First-principles data

Within PBEsol (partly with r²SCAN force constants) + T-matrix and Boltzmann transport, boron-site cobalt (CoB) in BN (F-43m) (1 × 10^20 defects per cm^3, each with charge -1 and 3 unpaired electrons, no phonon scattering by free carriers) (remark: the same calculation in r2SCAN missed its lab check on dopants that give free carriers; leaves out scattering by the defect's spin or reorientation) is found to have a lattice thermal conductivity at 300 K (with only the defect's mass change) of 384 W/(m K).
Within rev-vdW-DF2, H2 adsorbed on Ir(111) precovered with 1.2 (MeCp) per nm² (1.61 nm² cell) is found to have a net Bader charge on the adsorbate of -0.01 e, a work function change on adsorption of 0.00 eV and a highest harmonic wavenumber of the adsorbate of 4227 cm-1.
Within HSE06 on r²SCAN geometries, a Zn atom (bonded to 4 O; 3.51 Å from the defect) at an O vacancy (charge 0; the missing O was bonded to 2 In and 2 Zn; nearest metals Zn at 1.6 Å, Zn at 1.7 Å, In at 1.9 Å, In at 2.6 Å and Ga at 3.4 Å) in amorphous oxide with a metal composition of In:Ga:Zn = 2:1:2 (remark: such values missed their lab check; a learned potential made the glass) is found to have a quadrupole coupling C_Q of ⁶⁷Zn of 17.7 MHz.
Within r²SCAN+rVV10, tricarbonyl(1,3-cyclohexadiene)ruthenium adsorbed on a full inhibitor layer of bis(dimethylamino)dimethylsilane (bound by SiMe2(NMe2)2 → SiC4H12N* + C2H6N*; 1.1 per nm²) on clean TiN(100) (1.78 nm² periodic slab model) (remark: not checked against measurements) is found to have a molecular adsorption energy (negative if bound) of -0.97 eV.
Within r²SCAN-D4//PBE0-D3(BJ), the gas-phase reaction SiH3(OEt) → SiH4 + MeCHO (remark: not checked against measurements) is found to have a reaction enthalpy at 298 K of 145.4 kJ/mol.
gaseous AsOCl3 (name: trichlorooxoarsenic) was studied in B2GP-PLYP-D3(BJ)//ωB97X-D3(BJ) (remark: not checked against measurements), where its vertical ionization energy equals 11.45 eV, its adiabatic ionization energy equals 10.70 eV, its vertical electron affinity equals 1.40 eV, its adiabatic electron affinity equals 2.82 eV and its anion vertical detachment energy equals 4.08 eV.
H atom elimination from Si$_2$H$_6$ upon gas-phase electron capture to leave the Si$_2$H$_5$⁻ anion was studied in r²SCAN-D4//ωB97X-D3(BJ) (remark: not checked against measurements), where its thermochemical threshold energy at 0 K equals 1.87 eV.
an isolated pair of neutral Ca and Ba atoms (lowest electronic state found, relative to the separate atoms) was studied in scalar-relativistic LDA (remark: not checked against measurements; the basis may hold a barely bound electron too tightly), where its interaction energy (0.6 Å apart) equals 1044.4 eV.
The reaction Si-O + NH3 → Si-NH2 + H-O of one molecule with one Si-O bond in phosphosilicate glass with one P to eight Si (modelled as Si32P4O74) (at one 1.65 Å bond picked for a low transition state, with the attacked Si bonded to 4 O, and the leaving O to 1 P and 1 Si at an angle of 153° to the bond) was studied in r²SCAN on r²SCAN+rVV10 geometries (remark: barely checked against measurements; the glass is a bond-switching model; probably about 0.2 eV too low, to judge by coupled cluster on molecules; the highest of 2 saddles), where its transition-state energy (relative to the free gas and the empty glass) equals 0.67 eV and its activation barrier (from the molecule's lowest state beside the bond) equals 1.02 eV.
Within DFT-HSE06, oxygen vacancy with incorporated nitrogen near the interface between amorphous Al$_2$O$_3$ and the amorphous InGaZnO$_4$ beneath it (at a depth of 1.4 Å in amorphous Al$_2$O$_3$ from interface 2) (remark: one site in one model; this method missed its lab check) is found to have an isotropic N-14 hyperfine coupling of the atom with the most spin (charge state +2) of 33.0 MHz.
Ga on Si's site in fluorite-type CoSi2 (Fm-3m) was studied in DFT-PBEsol (remark: not checked against measurements), where its isotropic principal value of the elastic dipole (positive if it expands the crystal) equals 3.9 eV.
Within r²SCAN on HSE06 geometries, silicon-site arsenic paired with an interstitial fluorine atom ($\mathrm{As_{Si}}$–$\mathrm{F_{i}}$) in alpha-quartz SiO$_2$ (P3$_2$21) (charge -1, spin 1/2, about C1 symmetry, nucleus: As with 4 O at 1.77 to 1.86 Å and 1 F at 1.84 Å, part of the defect and with the most spin) (remark: this charge is never the stable one) is found to have a quadrupole coupling eQVzz/h of ⁷⁵As of -72.2 MHz and a net spin on the atom (in its Voronoi cell) of 0.419 electrons.
Within DFT (LDA), t-phase ZrO$_2$ (space group P42/nmc) (+1% biaxial strain relative to the polar phase's (111) plane, lowest-energy orientation for this phase) (remark: not checked against measurements) is found to have a mean optical permittivity of 5.57.
Within transition-state theory on optB88-vdW//r²SCAN+rVV10, tetrakis(dimethylamido)hafnium adsorbed on a full inhibitor layer of (dimethylamino)trimethylsilane (bound by SiMe3(NMe2) → SiC5H14N* + ½ H2; 1.9 per nm²), less one molecule per cell, on clean (0001) facet of Ru (lateral cell area 1.57 nm², under 10 Pa of gas) (remark: not checked against measurements; with estimated vibrations) is found to have a log10 of the equilibrium fractional coverage by the intact molecule, ignoring reactions (250 °C) of -0.4.
Within ωB97M-V//ωB97X-D3(BJ), the gas-phase abstraction reaction of InCl$_3$ with SiH$_3$ to give InCl$_2$ and SiH$_3$Cl (remark: this method missed its lab check on activation energies) is found to have an activation enthalpy at 298 K (from separated reactants, doublet path) of -31.1 kJ/mol.
Within ωB97M-V//ωB97X-D3(BJ), the gas-phase dissociative electron attachment e⁻ + HfCl2(OiPr) → HfCl2 + OiPr⁻ (remark: not checked against measurements) is found to have a thermochemical threshold energy at 0 K of 3.46 eV.